Simulation summary

With r2SCAN with semicore states, we obtain for the 84 O atoms in In-Zn-O in the amorphous phase (In:Zn at. ratio 1:2) (melt-quench model no. 4, without defects) (remark: such values missed their lab check; a learned potential made the glass) an average magnitude of the ¹⁷O quadrupole coupling constant C_Q over all O atoms of 2.63 MHz, a mean oxygen-17 quadrupolar coupling magnitude C_Q for the 12 atoms with 3 metal nearest neighbours of 3.89 MHz, a mean oxygen-17 quadrupolar coupling magnitude C_Q for the 68 atoms with 4 metal nearest neighbours of 2.40 MHz and a mean oxygen-17 quadrupolar coupling magnitude C_Q for the 4 atoms with 5 metal nearest neighbours of 2.63 MHz.
With HSE06 + transition-state theory with a kT/h prefactor, we obtain for Ge_2O≡Ge dangling bond near the Ge(001)/GeO₂ interface (0.9 Å into the Ge from interface 1, total charge -1, reaction: Ge-H → bare Ge + H in a nearby bond) (remark: one path at one site in one model; more than one step, with one saddle converged; a carrier stays in the bands, so the reacting atoms have another charge; not checked against measurements) a log10 of the forward rate constant (s⁻¹) from the ZPE-corrected barrier at 125 °C of -11.5, a log10 of the forward rate constant (s⁻¹) from the ZPE-corrected barrier at 400 °C of -1.3, a log10 of the reverse-reaction rate per second with zero-point vibrational energy correction, 125 °C of 5.1 and a log10 of the reverse-reaction rate per second with zero-point vibrational energy correction, 400 °C of 8.5.
Calculations on Cr at the Zr position (Cr(Zr)) in m-ZrO₂ (charge -1, spin 3/2, about C1 symmetry, nucleus: Zr with 7 O at 2.05 to 2.31 Å, 3.3 Å from the atom with the most spin) with r2SCAN on HSE06 geometries (remark: hardly checked against measurements for such a metal; the isotropic part lacks core polarization; in a test radical the isotropic part was over 25% off the all-electron value) yield a b(⁹¹Zr) (axial hf coupling, A∥ = a + 2b) of -0.32 MHz.
With B3LYP-D4/C-PCM, we obtain for the first intermediate (IM1) of the aqueous MoO₂(OH)-OMoO₂OH + H₃PO₄ reaction (Mo–O cleavage, MoO₃ cluster model) (2 further explicit waters, etchant at 1 mol/L, a path on which the metal first binds the new group; at this point: with the bond whole and a new group other than water on the metal) a Mo–O(leaving group) distance of 1.974 Å.
Calculations on a Ga atom (bonded to 4 O at 1.84 to 1.89 Å) in amorphous indium gallium zinc oxide with an atomic ratio of In:Ga:Zn = 3:2:1 (melt-quench model no. 5, without defects) with LAK on r2SCAN geometries (remark: such values missed their lab check; a learned potential made the glass) yield a C_Q (e²qQ/h) of ⁷¹Ga of 7.2 MHz.
With PBEsol ΔSCF on HSE06 geometries, we obtain for a Zn atom (bonded to 4 O at 1.96 to 2.07 Å; 2.4 Å from the defect's centre; 6.9 Å into the amorphous InGaZnO4 from the interface) at an O vacancy with added F (charge +1; 6.0 Å into the amorphous InGaZnO4 from the interface) in a stack of amorphous Al₂O₃/amorphous InGaZnO₄ heterostructure (remark: atoms' shifts narrowly missed their lab check; one small model of the interface; includes a wider rearrangement of the stack) a Zn 2p core-level shift relative to the same atom in the defect-free structure of 0.20 eV, an initial-state contribution to the Zn 2p core-level shift relative to the same atom without the defect of 0.18 eV and a final-state contribution to the Zn 2p core-level shift relative to the same atom without the defect of 0.02 eV.
Calculations on an In atom (with a share of the trapped electrons; neighbours O at 2.13, 2.14 and 2.24 Å; nearest metal In at 2.78 Å; 1.3 Å from the defect) at an O vacancy with one H 2.3 Å away (charge -1; as H on metal; the missing O was bonded to 3 In; the metals nearest to the vacant site are In at 1.3 Å, In at 2.0 Å, In at 2.5 Å, In at 3.7 Å and In at 3.8 Å) in In-Ga-O in the amorphous phase (In:Ga at. ratio 3:1) with LAK ΔSCF on r2SCAN geometries (remark: not checked against measurements; a learned potential made the glass; the structure isn't a minimum in HSE06; it may ionize in a larger cell; metals trap two of the electrons, and in HSE06 such forms are almost never as stable as charge +1; without the cell's charged background, about 0.2 eV higher per unit of positive charge) yield a XPS chemical shift ΔEb of the In 3d level relative to its mean in the defect-free film of -0.28 eV.
Calculations on Sb diffusion via vacancies in hexagonal WC (tungsten carbide) (P6̄m2, #187) (substitutional on the C site, paired with V_C) with DFT-r2SCAN yield a QTAIM (Bader) net atomic charge of Sb at the saddle point of -0.29 e, a μ(Sb) at the transition state of 0 Bohr magnetons, a relaxation volume at the saddle point of 20.5 Å^3, a shortest Sb–C separation in the transition-state geometry of 2.23 Å and a shortest Sb–W separation in the transition-state geometry of 2.34 Å.
With ωB97M-V//ωB97X-D3(BJ), we obtain for the gas-phase protonolysis of CpRh(butadiene) by CH₃OH, giving Rh(CH₂CHCHCH₂)(CH₃O) and CpH (remark: this method missed its lab check on transition metals' reaction enthalpies) a ΔrH(298 K) of 183.0 kJ mol⁻¹, a ΔG of reaction at 100 °C and 1 bar of 174.3 kJ mol⁻¹, a ΔG of reaction at 200 °C and 1 bar of 172.7 kJ mol⁻¹, a ΔG of reaction at 300 °C and 1 bar of 171.2 kJ mol⁻¹ and a ΔG of reaction at 400 °C and 1 bar of 169.9 kJ mol⁻¹.
Calculations on the gas-phase dissociative ionization e⁻ + Ge(hmds)(OH) → Ge(OH)⁺ + hmds + 2 e⁻ (hmds: bis(trimethylsilyl)amido) with r2SCAN-D4//ωB97X-D3(BJ) (remark: not checked against measurements) yield a 0 K thermochemical limit for the reaction of 10.70 eV.
With LAK on r2SCAN geometries, we obtain for an O atom (bonded to 4 In; 3.62 Å from the defect) at an O vacancy holding two H (charge +2; as one H on metal and a hydroxyl; the missing O was bonded to 1 In and 2 Zn; nearest metals Zn at 1.7 Å, In at 2.1 Å, Zn at 2.5 Å, In at 3.4 Å and In at 3.5 Å) in amorphous In-Zn oxide (In:Zn = 2:1) (remark: such values missed their lab check; a learned potential made the glass) a C_Q (e²qQ/h) of ¹⁷O of 2.12 MHz.
With ωB97M-V/SMD//B3LYP-D4, we obtain for the F⁻-mediated aqueous cleavage, with NH₄⁺, of the Si-Si bond of SiHF-Si on a cage edge, in a ten-atom silicon cluster model capped with H mimicking a (100) face (associative route in 1 M pre-associated etchant with 3 extra explicit solvent waters) (remark: this method missed its lab check; no saddle was found, so a constrained structure stands in for it; in ωB97M-V/SMD it lies below a neighboring minimum, so is no barrier from that side) a free energy of the second transition state (Si–Si bond breaking) with respect to the isolated reactants at 25 °C of 45.1 kJ mol⁻¹.
Calculations on the reaction (CH3)2NNH2* → CH3N(CH2)NH2* + H* on Ir(111) precovered with 2.9 PF3 per nm² (1.03 nm² cell) with rev-vdW-DF2 (remark: this method missed its lab check on clean surfaces' barriers) yield an ETS − EIS, with the adsorbed reactant as initial state of 0.91 eV and a transition-state destabilisation relative to the clean surface, both energies referenced to the gas (positive = less stable) of 0.04 eV.
Calculations on Co(CO)₄ adsorbed on Si-terminated CoSi₂(111) precovered with 8.1 Cl per nm² (A = 1.12 nm²) with rev-vdW-DF2 (remark: the surface itself rearranges) yield a d_max(Co-C) within the adsorbate of 1.81 Å and an adsorbate C–O bond length of 1.15 Å.
Calculations on V_Ga near the interface of pseudomorphic Al₀.₂₅Ga₀.₇₅N on GaN(0001) (1.6 Å into GaN from interface 2, N-polarity (0001̄) face of GaN touching Al₀.₂₅Ga₀.₇₅N, 4 bonds to N) with TASK (remark: one site in one model; shallow levels aren't counted; the defect moves or rebonds away from this site) yield a stable charge state at the VBM of GaN of 3 e and a thermodynamically stable charge state at EF = E_CBM in GaN of -3 e.
Calculations on a free-standing (100) film of 6 cation layers cut from polar orthorhombic (Pca21) ZrO2 (polar axis c, 1×2 cell, bare, doped with 1 Ca for Zr and 1 O vacancy per 51 Å² cell, dopants in the second cation layer) with r2SCAN+rVV10 (remark: not checked against measurements) yield an incorporation energy per Ca dopant from rocksalt CaO, with monoclinic ZrO₂ as by-product of 0.860 eV per Ca and a dopant-induced shift in the vacuum-level step ΔE_vac (dopant side minus far side) of 0.53 eV.